Calculated properties

AlO [P41212] (on the lattice of GaO) was studied in PBEsol (remark: doubtful), where its mean electron mass equals 1.16 electron masses.
Within LDA, ZnTl2F4 [I4/mmm] is found to have a mean electron mass of 0.47 electron masses.
Within r2SCAN+D3(BJ), C8H8ClNO6 [P-1] (at 2 GPa) is found to have a mean electron mass of 2.25 electron masses.
Within r2SCAN, ZrTi2SnS8 [P3m1] is found to have a mean electron mass of 1.08 electron masses.
TiPbAs2O8 [C2/m] (biaxial ε∥ = +3%, (010) plane) was studied in r2SCAN, where its mean electron mass equals 1.34 electron masses.
Within MS-PBEl, C10H2I2O2S2 [P2_1/c] is found to have a mean electron mass of 3.33 electron masses.
calcite-type NiCO3 (ε = +2% along [1-100], all other strain components zero) was studied in r2SCAN (remark: not the ground state; doubtful), where its mean electron mass equals 3.00 electron masses.
VNbCaO6 [Cm] (shear strain of +4.5% between the [010] and [100] directions) was studied in r2SCAN (remark: doubtful), where its mean electron mass equals 2.54 electron masses.